Calculated properties

[PBEsol] RhCu3Ga3(0001) slab (space group #176), 10.3 Å film: workfunction = 4.73 eV